DFT results

silanol-terminated SiO2 (α-cristobalite, (101) face) with 4.9 single ≡Si–OH sites per nm², Te atom (in C3H9ClSbSiTe; bonded to Si and Sb) of the adsorbed product of the step O-SbCl2* + Te(SiMe3)2 → O-SbCl(Te(SiMe3))* + SiMe3Cl (earlier: SbCl3 binds at O-H and loses Cl as HCl), adsorbed at a surface density of 0.61 × 10¹⁴ per cm²
functional: PBEsol ΔSCF on r²SCAN+rVV10 geometries
remark: its lab check passed, but had no case like this; its calibration, in a metal, may not carry over; the product may have lower forms; less sure, as electrons probably drifted into a level that the hole pulls down
Te 3d5/2 core-level binding energy (CLBE, from the surface's pre-adsorption vacuum level, aligned to one measured peak): 578.34 eV